Computed values

* ordered In0.25Al0.75As (No. 215), -0.8% uniaxial strain parallel to [001]: DFT (r2SCAN) E(ε) − E(0) 0.350 meV/atom, uniaxial normal stress (compression negative) -0.570 GPa
* Sr3Si5 (No. 189): DFT (LDA) density of states within about 0.2 eV of the Fermi energy 0.381 states/eV per atom
* VGaF6 (No. 148), +1.5% isotropic strain within the (0001) plane: HSE12s average volume per atom 13.0 Å³/atom
* Pd2Ni (No. 139), +1% uniaxial strain parallel to [001]: DFT-PBEsol density of states within about 0.2 eV of the Fermi energy 1.539 states/eV per atom, Fermi velocity averaged over the Fermi surface 2.889 10⁵ m/s, electron spin polarization in an energy window around EF -69.35 %, highest spin magnetic moment among all atomic sites 0.867 μB, E(ε) − E(0) 0.439 meV/atom, uniaxial normal stress (compression negative) 1.049 GPa
* MoRu2Al (P4/mmm): hybrid DFT (HSE06) calculated E_gap 0.00 eV
* CrCo4 (No. 87): PET-OMat-S (machine-learned potential) bulk modulus 129 GPa
* VAlC2 (No. 156): optB88-vdW heat of formation -0.04 eV atom⁻¹
* Mg5STe4 (I-4m2): hybrid DFT (HSE06) calculated minimum vertical band gap 3.041 eV